Calculated properties

CdIn4Se7 [C2/c, monoclinic], lattice parameters set to CdGa4Se7 values / r2SCAN / mean distance to the nearest neighbour 2.526 Å / mean distance from the In site to its 4 nearest neighbours 2.544 Å
MnFe2Pt [I-4m2, tetragonal], lattice parameters set to MoFe2Pt values / PBEsol / mean distance to the nearest neighbour 2.609 Å / mean distance from the Mn site to its 12 nearest neighbours 2.631 Å
Cd3PCl3 [Pm, monoclinic], lattice parameters set to Cd3AsCl3 values / r2SCAN / mean distance to the nearest neighbour 2.537 Å / mean distance from the P site to its 4 nearest neighbours 2.487 Å
BaAu2HfS4 [I222, orthorhombic], lattice parameters set to BaAu2HfSe4 values / HSE06 / mean distance to the nearest neighbour 2.474 Å / mean distance from the S site to its 2 nearest neighbours 2.379 Å
K2MoO4 [Fd-3m, cubic], lattice parameters set to Ag2MoO4 values / HSE06 / mean distance to the nearest neighbour 1.967 Å / mean distance from the K site to its 6 nearest neighbours 2.523 Å
BaGd2Se3 [C2/m, monoclinic], +1.6% (100) biaxial strain, out-of-plane dimension fixed / PBEsol / mean distance to the nearest neighbour 2.969 Å / shortest distance from Ba to its first shell of neighbours 3.216 Å / longest distance from Ba to its first shell of neighbours 3.239 Å
InGa3N4 [R3m], on the lattice of InAl3N4 / r2SCAN / mean distance to the nearest neighbour 1.923 Å / mean distance from the Ga site to its 4 nearest neighbours 1.931 Å
wurtzite BP, shear strain of +2.25% between the [1-100] and [11-20] directions / HSE06 / mean distance to the nearest neighbour 1.942 Å / shortest distance from P to its first shell of neighbours 1.942 Å / longest distance from P to its first shell of neighbours 1.973 Å